Computed values

With DFT-PBE, we obtain for Nb3CrS6 (space group P6322, No. 182) a crystallographic density Dx of 4.92 g/cm^3, a signed distance to the hull of all other phases (positive above) of -18 meV atom⁻¹, an E_coh per atom of 5.47 eV/atom and a N(EF) of 0.17 per eV per atom. With DFT-r2SCAN, we obtain for PtGeS (space group Pca21, No. 29) a crystallographic density Dx of 9.70 g/cm^3, a signed distance to the hull of all other phases (positive above) of -213 meV atom⁻¹ and an E_coh per atom of 4.85 eV/atom. Calculations on SiPNCl6 (space group P1, No. 1) with r²SCAN+D4 yield a crystallographic density Dx of 1.98 g/cm^3 and a signed distance to the hull of all other phases (positive above) of 61 meV atom⁻¹. Calculations on Cd2Pt2O7 (space group Fd-3m) with DFT-r2SCAN yield a crystallographic density Dx of 9.34 g/cm^3, a signed distance to the hull of all other phases (positive above) of 4 meV atom⁻¹, an E_coh per atom of 3.90 eV/atom and a N(EF) of 0.60 per eV per atom. Calculations on SbOF (space group P4/nmm, No. 129) with DFT-PBE yield a crystallographic density Dx of 6.06 g/cm^3, a signed distance to the hull of all other phases (positive above) of 127 meV atom⁻¹ and an E_coh per atom of 3.98 eV/atom. With r²SCAN+rVV10, we obtain for PtK2 (space group I4/mcm, No. 140) a crystallographic density Dx of 4.88 g/cm^3, an E_coh per atom of 2.62 eV/atom and a N(EF) of 0.43 per eV per atom. With DFT-r2SCAN, we obtain for As3POS5 (space group Cm, No. 8) a crystallographic density Dx of 2.62 g/cm^3, a signed distance to the hull of all other phases (positive above) of 44 meV atom⁻¹ and an E_coh per atom of 3.38 eV/atom. With r²SCAN+rVV10, we obtain for In2HgSe4 (space group I-4, No. 82) a crystallographic density Dx of 6.20 g/cm^3 and an E_coh per atom of 2.98 eV/atom. Experiment gives In2HgSe4 (I-4) a density of 6.3 g/cm³ (defect chalcopyrite).